Computed values

Crystal; Space group; Functional; Formation energy referenced to the C2 phases of Cu2HgSiS2Se2 and Cu2HgSiS2Te2 [meV per atom]
Hg2Cu4Si2S4Te3Se; P1; hybrid DFT (HSE06); 5.579